compound, space group, theory, remark, largest ωLO among the polar modes [1/cm]
Y2Si4CN6, P21/c, r²SCAN, -, 1035
BiAs2S4, No. 1, r2SCAN and r2SCAN+rVV10, -, 397
Cu3(SeO3)2Cl2, No. 12, r2SCAN+rVV10 and HSE06, -, 837
Cs3Y2I9, P63/mmc, r2SCAN and r2SCAN+rVV10, has imaginary modes, 203
Hg2GeSiP4, No. 82, r²SCAN, -, 472
Fe3Si2O8, No. 14, r2SCAN+U and HSE06, -, 1048
Ho2Zn(SO4)2(TeO3)2, No. 2, r²SCAN, -, 1229
LiCoAsO4 (lithium cobalt arsenate), No. 62, r2SCAN+U and HSE06, -, 907
alpha-calcium pentafluoroaluminate, No. 15, r²SCAN, -, 800
Sr3AsP, No. 14, r2SCAN and r2SCAN+rVV10, -, 280
ZnV2O4, No. 88, PBEsol+U, -, 669
Cs2KRh(CN)6, No. 14, r²SCAN, -, 2182
Rb2MoO4, C2/m, r²SCAN, -, 907
Tb2OSeF2, P63/m, r²SCAN, -, 534
tetragonal thallium indium ditelluride, No. 140, r2SCAN and r2SCAN+rVV10, -, 172
TlAgS, Pnma, r²SCAN, -, 265
ordered W0.5Mo0.5Se2, No. 187, r2SCAN and r2SCAN+rVV10, -, 355
PbSe2 (lead diselenide), No. 205, r2SCAN and r2SCAN+rVV10, -, 129
TlAgSe, No. 62, r²SCAN, -, 152
YPSe2S2, No. 2, r2SCAN and r2SCAN+rVV10, -, 611
Zn(BF4)2 (zinc fluoroborate), No. 15, r2SCAN and r2SCAN+rVV10, -, 1334
LaO(NO3), Pcca, r2SCAN and r2SCAN+rVV10, -, 1635
HfSnSi2O7, No. 5, r²SCAN, -, 1078
Ca2ZrSnO6, No. 146, r²SCAN, -, 760
FeGaTeO6, No. 163, r2SCAN+U and HSE06, -, 755
Ca2PbO4, Pbam, r²SCAN, -, 580
ordered Mg0.5Zn0.5Te, No. 31, r2SCAN and r2SCAN+rVV10, -, 294
Cd2(OH)3Cl, Pnma, r²SCAN, -, 3765
LaRhS3, No. 62, r²SCAN, -, 346
KS3, P21/c, r2SCAN and r2SCAN+rVV10, -, 511
Li2SrTa2O7, Cmcm, r²SCAN, -, 921
NaDySe2, No. 166, r2SCAN and r2SCAN+rVV10, -, 225